Calculated properties

According to DFT (r2SCAN), the point defect Rh_Ni in MnP-type NiSi (remark: not checked against measurements) has a relaxation volume ΔV_rel of 5.0 Å³, a formation energy sensitivity to equibiaxial tensile strain in the (001) plane, ∂E_form/∂ε of -32 meV/% and a dE_f/dε (uniaxial stress ∥ [100], tensile ε > 0) of -27 meV/%.
At the DFT (r2SCAN) level, Si on W's site in W5Si3 (space group I4/mcm) (site of multiplicity 4 and symmetry -42m) shows a defect relaxation volume (128-site supercell) of -1.8 Å³ and a QTAIM charge of the Si antisite atom of -0.04 e.
According to hybrid DFT (HSE06), the v_Ga–v_O complex in ZnGaInO₄ (space group No. 10) (no cation disorder, lowest-energy defect geometry at each charge) (remark: not checked against measurements) has a relaxation volume for q = -1, EF at the VBM of 3.8 Å³, a relaxation volume for q = -1, EF at the CBM of 0.1 Å³, a slope of defect formation energy vs. (001) biaxial tensile strain, charge state -1, Fermi level at VBM of -176 meV/% and a formation energy change per unit tensile strain under [100] uniaxial stress, q = -1, EF at the valence band maximum of -41 meV/%.
At the DFT-PBEsol level, the point defect Y_Co in hcp Co (space group No. 194) (remark: the same calculation in RPBE missed its lab check) shows a relaxation volume ΔV_rel of 12.2 Å³, a formation energy sensitivity to equibiaxial tensile strain in the (001) plane, ∂E_form/∂ε of -238 meV/% and a dE_f/dε (uniaxial stress ∥ [100], tensile ε > 0) of -70 meV/%.
According to hybrid DFT (HSE06), the point defect Ruᵢ in diamond cubic Si (lowest-energy structure taken separately for each charge) has a relaxation volume of the defect with charge 0 of 2.7 Å³, a slope of the defect formation energy versus biaxial strain in the (001) plane (tensile positive) for charge state 0 of -21 meV/% and a ∂E_form/∂ε for [110] uniaxial loading with free lateral relaxation, tensile strain positive, charge 0 of -10 meV/%.
At the hybrid DFT (HSE06) level, the point defect Ruᵢ in w-AlN (most stable configuration on the diffusion path) (remark: a rival form or path lies close; not checked against measurements) shows a relaxation volume for q = +2, EF at the VBM of 10.9 Å³ and a relaxation volume for q = +2, EF at the CBM of 24.9 Å³.
At the DD-r2SCAN level, the point defect Li_C in cubic diamond (C) (lowest-energy structure taken separately for each charge) (remark: the spin is unsure) shows a relaxation volume for q = +1, EF at the VBM of 5.7 Å³, a relaxation volume for q = +1, EF at the CBM of 6.6 Å³, a slope of defect formation energy vs. (001) biaxial tensile strain, charge state +1, Fermi level at VBM of -298 meV/%, a dE_f/dε for uniaxial stress ∥ [110] (ε > 0 in tension, q = +1, EF = E_VBM, min. over orientations) of -207 meV/% and a maximum strain derivative of the defect formation energy over orientations, uniaxial tension along [110], charge state +1, Fermi level at the VBM of -87 meV/%.
According to DFT-PBEsol, the point defect Zn_Ni in beta-AlNi (remark: not checked against measurements) has a relaxation volume ΔV_rel of 4.7 Å³, a formation energy sensitivity to equibiaxial tensile strain in the (001) plane, ∂E_form/∂ε of -35 meV/% and a dE_f/dε (uniaxial stress ∥ [100], tensile ε > 0) of -11 meV/%.
At the DD-r2SCAN level, As on Si's site next to a vacancy of O in alpha-quartz SiO2 (space group P3221) (in its lowest form at each charge) (remark: not checked against measurements) shows a relaxation volume for q = -1, EF at the VBM of 4.7 Å³, a relaxation volume for q = -1, EF at the CBM of -15.9 Å³, a slope of defect formation energy vs. (001) biaxial tensile strain, charge state -1, Fermi level at VBM of -20 meV/%, a dE_f/dε for uniaxial stress ∥ [100] (ε > 0 in tension, q = -1, EF = E_VBM, min. over orientations) of -38 meV/% and a maximum strain derivative of the defect formation energy over orientations, uniaxial tension along [100], charge state -1, Fermi level at the VBM of 21 meV/%.
According to DFT (r2SCAN), the point defect Al_Os in Al₃Os₂ (space group No. 139) has a defect relaxation volume (125-site supercell) of 3.6 Å³ and a QTAIM charge of the Al antisite atom of 0.85 e.
According to DFT (r2SCAN), interstitial F in Ta (space group Im-3m) (most stable site, F next to 6 Ta) (remark: rough, from a coarse k-mesh) has a relaxation volume ΔV_rel of 9.5 Å³.
According to DFT (r2SCAN), the point defect Sᵢ in bixbyite In₂O₃ (space group No. 206) (most stable configuration on the diffusion path) (remark: a rival form or path lies close; not checked against measurements) has a relaxation volume for q = +2, EF at the VBM of 20.4 Å³ and a relaxation volume for q = +2, EF at the CBM of 31.2 Å³.
At the DFT (r2SCAN) level, the point defect Zn_Ir in Ir (space group No. 225) shows a defect relaxation volume (216-site supercell) of -0.6 Å³, a shortest defect–Ir distance of 2.72 Å and a Bader charge on the Zn point-defect atom of 0.70 e.
At the hybrid DFT (HSE06) level, F on O's site next to a vacancy of O in α-Al2O3 (space group R-3c) (in its lowest form at each charge) (remark: not checked against measurements) shows a relaxation volume for q = +1, EF at the VBM of 0.6 Å³, a relaxation volume for q = +1, EF at the CBM of 8.8 Å³, a slope of defect formation energy vs. (001) biaxial tensile strain, charge state +1, Fermi level at VBM of 68 meV/%, a dE_f/dε for uniaxial stress ∥ [100] (ε > 0 in tension, q = +1, EF = E_VBM, min. over orientations) of 8 meV/% and a maximum strain derivative of the defect formation energy over orientations, uniaxial tension along [100], charge state +1, Fermi level at the VBM of 49 meV/%.
At the hybrid DFT (HSE06) level, the point defect Ni_Si in sinoite (Si₂N₂O) (lowest-energy structure taken separately for each charge) (remark: not checked against measurements) shows a relaxation volume for q = -2, EF at the VBM of 14.0 Å³ and a relaxation volume for q = -2, EF at the CBM of -4.6 Å³.
According to DFT (r2SCAN), the point defect Al_Cu in AlCu₃ (space group No. 59) (C2v site of multiplicity 2, twofold axis along c, lattice parameter a smaller than b) has a defect relaxation volume (128-site supercell) of 3.9 Å³.